First-principles data

- isolated slab with 8 metal-atom layers built from bulk ferroelectric Pca21 Hf0.5Zr0.5O2 in the (011) orientation, polar axis c, Hf and Zr in alternate planes, with 1 × (O replaced by 2 F) on each face per 37 Å² cell, faces named by its polarization as cut: r2SCAN+rVV10 (remark: not checked against measurements; the film left that phase as it relaxed, and what it became depends on the search) effective CN in cation plane 7, counted from the surface toward which the polarization points 6.9, effective CN in cation plane 8, counted from the surface toward which the polarization points 5.7
- isolated slab with 8 metal-atom layers built from bulk ferroelectric Pca21 ZrO2 in the (011) orientation, polar axis c, at -3% biaxial strain, with 1 × (OH⁻ added on the positive face and H⁺ added on the negative face) per 36 Å² cell: r2SCAN+rVV10 (remark: not checked against measurements; it may have no barrier to the lower form; only metastable) effective CN in cation plane 7, counted from the surface toward which the polarization points 6.8, effective CN in cation plane 8, counted from the surface toward which the polarization points 5.7
- a free-standing (111) film of 8 cation layers cut from polar orthorhombic (Pca21) HfO2, polar axis c, in-plane lattice relaxed, with areas as cut, bare: r2SCAN+rVV10 (remark: not checked against measurements) effective CN in cation plane 7, counted from the surface toward which the polarization points 6.7, effective CN in cation plane 8, counted from the surface toward which the polarization points 5.7
- unsupported (001) slab of rutile TiO2 (space group P42/mnm) containing 16 cation layers, bare: r2SCAN+rVV10 (remark: not checked against measurements) mean effective coordination number CN_eff for cation plane 7 from the top surface and its counterpart from the bottom surface 5.8, mean effective coordination number CN_eff for cation plane 8 from the top surface and its counterpart from the bottom surface 5.8